DFT results

| Crystal | Space group | System | Functional | Remark | Result |
|---|---|---|---|---|---|
| Si | - | B on a lattice site adjacent to a Si interstitial (B_Si–Si_i), overall spin moment 1 μB when the defect charge is 0, 0 μB when it is -1 | HSE06 | one charge is never the lowest (negative U); such barriers missed their lab check, and real ones can be far lower | Marcus capture barrier (electron capture at charge 0) 0.01 eV; Marcus capture barrier (hole capture at charge -1) 0.30 eV |
| cubic RuSi | Pm-3m | vacancy-mediated migration of Au, on the Ru sublattice, in a pair with one Ru vacancy | r2SCAN | - | Bader charge of Au (at the transition state) -0.92 e; magnetic moment of Au (at the transition state) 0 μB; relaxation volume (at the transition state) 9.2 Å³; shortest Au-Si distance (at the transition state) 2.58 Å; shortest Au-Ru distance (at the transition state) 2.85 Å |
| amorphous In-Ga mixed oxide with a molar In-to-Ga ratio of 1:2 | - | O vacancy holding one H (charge 0; as H on metal; the missing O was bonded to 2 In and 2 Ga; nearest metals Ga at 1.7 Å, Ga at 2.3 Å, In at 2.4 Å, In at 2.6 Å and Ga at 3.6 Å) | r2SCAN | not checked against measurements; a learned potential made the glass; it may ionize in a larger cell; this form is never the stable one in HSE06 | standard deviation of the whole ESR pattern from In, Ga and H hyperfine splittings 123.3 mT; standard deviation of the whole ESR pattern from In, Ga and H hyperfine splittings (without the nucleus that adds most) 27.8 mT; participation ratio of the spin (as a share of a cell of about 180 atoms) 0.030 |
| adsorbate-free β-Ga2O3(010) | - | surface O atom (bonded to Ga, and to Hf of the adsorbate; 1.1 Å above the adsorbate-free surface's top heavy atom) beside reacted HfCl4 (split into Cl3Hf (on Ga and O) and Cl (on Ga)), surface coverage 0.73 nm⁻² | r²SCAN+rVV10 | the surface is metastable, as it has a lower form; other products may be lower | bond length O-Ga 1.79 Å; bond length O-Hf (to the adsorbate) 1.94 Å |